DFT results

YAuPb in F-43m, No. 216 | revPBE (remark: doubtful: it includes the strain energy of another functional's geometry) | formation energy -0.66 eV per atom
AlInGaAs3 in P1, No. 1 | PET-OMat-S+D3(BJ) (machine-learned potential) | formation energy -0.28 eV per atom
HfZr2AlC4 in Pmmm, No. 47 | r²SCAN | formation energy -0.60 eV per atom
LiBiTi2O6 in R3, No. 146 | SevenNet-l3i5 (machine-learned potential) | formation energy -2.44 eV per atom
Sc3B5P8 in Pm, No. 6 | PET-OMat-S (machine-learned potential) | formation energy -0.40 eV per atom
Mo4Ag in Fmmm | LDA (remark: doubtful: it includes the strain energy of another functional's geometry) | formation energy 0.21 eV per atom
L12 ZrIr3 in Pm-3m, No. 221 | PBE | formation energy -0.72 eV per atom
InLiO in P4/mmm, No. 123 | PBEsol (remark: doubtful: it includes the strain energy of another functional's geometry) | formation energy -1.13 eV per atom
Ga3Te2Se, atomically thin sheet | r²SCAN | formation energy -0.50 eV per atom
MoAg in P2_1/m, No. 11 | MACE-MPA-0 (machine-learned potential) | formation energy 0.41 eV per atom
LuAl3O6 in R-3, No. 148 | MACE-MPA-0 (machine-learned potential) | formation energy -3.23 eV per atom
Ta3CN2 in Imm2, No. 44 | PBEsol | formation energy -1.01 eV per atom
WAsBr in P6_3mc, No. 186, atomically thin sheet, thickness 1 layer | PET-MAD-S 1.6+D3(BJ) (machine-learned potential) | formation energy -0.08 eV per atom
PdSeTe in Pca2_1, No. 29 | PBE (remark: doubtful: it includes the strain energy of another functional's geometry) | formation energy -0.23 eV per atom
InGaP2 in Amm2, No. 38 | revTPSS (remark: doubtful: it includes the strain energy of another functional's geometry) | formation energy -0.24 eV per atom
ellisite (Tl3AsS3) in R3m, No. 160 | PBEsol | formation energy -0.29 eV per atom